Computed values

Formula & Symmetry & Case & measured & Functional & Remark & Result \\
\hline
tetragonal In$_2$SbBi & P4mm & under 1.5 GPa pressure & - & revPBE & - & density of states at the Fermi level 0.301 states/eV per atom \\
trigonal VS$_2$ & P-3m1 & +2.4% (0001) biaxial strain & - & DFT (LDA) & - & density of states at the Fermi level 0.851 states/eV per atom; average electron speed at the Fermi level 2.939 10⁵ m/s; average in-plane stress (tensile positive) 5.222 GPa \\
alpha-Ta$_2$C & - & +2.4% biaxial (0001) strain at constant perpendicular cell length & - & DFT-PBE & - & density of states at the Fermi level 0.248 states/eV per atom; average electron speed at the Fermi level 4.106 10⁵ m/s \\
monoclinic CSi$_2$ & C2/m & -2.4% (100) biaxial strain & - & DFT-PBE & - & density of states at the Fermi level 0.210 states/eV per atom; total energy per atom referenced to zero strain 12.31 meV per atom; average in-plane stress (tensile positive) -5.920 GPa \\
hcp Mn & P6$_3$/mmc & - & - & DFT-PBE & - & density of states at the Fermi level 1.361 states/eV per atom; average electron speed at the Fermi level 3.308 10⁵ m/s \\
tetragonal Al$_2$PN & P-4m2 & under 2 GPa pressure & - & DFT (r2SCAN) & - & density of states at the Fermi level 0.051 states/eV per atom \\
tetragonal Al$_2$Ti & I4/mmm & - & - & DFT-PBE & - & density of states at the Fermi level 0.501 states/eV per atom; average electron speed at the Fermi level 5.231 10⁵ m/s \\
Ga2NP & P3m1 & +3% biaxial strain in the (0001) plane, other dimensions held & - & WC & - & density of states at the Fermi level 0.092 states/eV per atom \\
Ni & - & - & shear modulus 79 GPa (fcc, commercial purity), Young's modulus 207 GPa (bulk), C11 250 GPa (single crystal, 298 K, demagnetised) & DFT-PBEsol & - & density of states at the Fermi level 1.647 states/eV per atom; average electron speed at the Fermi level 2.949 10⁵ m/s; spin polarization near the Fermi level -79.83 %; modulus of rigidity (Hill average) 109.0 GPa; modulus of elasticity (Hill average) 282.7 GPa; elastic modulus C$_{11}$ 320.6 GPa \\
hexagonal ReMoTe$_4$ & P-6m2 & under 3 GPa pressure & - & DFT-PBEsol & doubtful: the k-mesh, or the interpolation on it, may be too coarse & density of states at the Fermi level 0.655 states/eV per atom \\
TlInNP & R3m & at 6 GPa & - & r2SCAN+SOC & - & density of states at the Fermi level 0.152 states/eV per atom \\
bcc Fe & Im-3m & +2.25% uniaxial strain along [110], other dimensions held & unstrained Fe (bcc, Im-3m): ordered moment 2.22 μB (for Fe, polarised neutron diffraction) & DFT-PBEsol & - & density of states at the Fermi level 0.979 states/eV per atom; average electron speed at the Fermi level 4.040 10⁵ m/s; spin polarization near the Fermi level 50.29 %; maximum site-projected spin moment 2.199 μB; σ$_{uniaxial}$ (tensile > 0) 7.504 GPa \\
cubic HgTe & Fm-3m & using the PbTe cell parameters & - & DFT-PBEsol & - & density of states at the Fermi level 0.832 states/eV per atom; average electron speed at the Fermi level 6.051 10⁵ m/s \\
fcc Ti & - & - & Ti (P63/mmc): shear modulus 44.8 GPa (polycrystal, annealed), Young's modulus 103 GPa (298 K, wire) & DFT (LDA) & - & density of states at the Fermi level 1.586 states/eV per atom; average electron speed at the Fermi level 3.824 10⁵ m/s; modulus of rigidity (Hill average) 35.03 GPa; modulus of elasticity (Hill average) 95.94 GPa; elastic modulus C$_{11}$ 145.6 GPa; elastic modulus C$_{12}$ 110.6 GPa \\
trigonal Mn$_2$V & P-3m1 & - & - & DFT-PBE & - & density of states at the Fermi level 1.180 states/eV per atom; average electron speed at the Fermi level 3.282 10⁵ m/s \\
1T-TiSSe & - & - & - & revPBE & - & density of states at the Fermi level 0.202 states/eV per atom; average electron speed at the Fermi level 2.926 10⁵ m/s \\
WVS₂Te₂ & P3m1 & - & - & r2SCAN+rVV10 & - & density of states at the Fermi level 0.193 states/eV per atom; spin polarization near the Fermi level -50.26 %; maximum site-projected spin moment 0.935 μB \\
trigonal Al$_2$Ti$_4$CN & P-3m1 & under 5 GPa pressure & - & AM05 & - & density of states at the Fermi level 0.478 states/eV per atom \\
monoclinic Co$_2$PdPtSi$_4$ & Pm & uniaxial [010] strain of -3% & - & DFT-PBE & - & density of states at the Fermi level 0.303 states/eV per atom; total energy per atom referenced to zero strain 3.943 meV per atom; σ$_{uniaxial}$ (tensile > 0) -2.616 GPa \\
PdAg & P-6m2 & on the lattice of AuAg & - & DFT (r2SCAN) & - & density of states at the Fermi level 0.523 states/eV per atom; average electron speed at the Fermi level 5.904 10⁵ m/s \\
IrSe2 & P-3m1 & +2.4% biaxial strain in the (0001) plane & - & DFT (LDA) & - & density of states at the Fermi level 0.628 states/eV per atom; average electron speed at the Fermi level 4.104 10⁵ m/s; total energy per atom referenced to zero strain 14.28 meV per atom; average in-plane stress (tensile positive) 4.951 GPa \\
cubic Mn$_4$N & Pm-3m & - & ordered moment 3.85 μB (ε, for Mn, 77 K, Mn I site, neutron diffraction) & DFT-PBE & doubtful & density of states at the Fermi level 1.034 states/eV per atom; spin polarization near the Fermi level 63.04 %; maximum site-projected spin moment 3.112 μB \\
PtNi3Al4 & P4/mmm & +2.4% biaxial strain in the (001) plane & - & revPBE & - & density of states at the Fermi level 0.398 states/eV per atom \\
hexagonal MoSnSe$_2$S$_2$ & P-6m2 & - & - & rev-vdW-DF2 & - & density of states at the Fermi level 0.292 states/eV per atom \\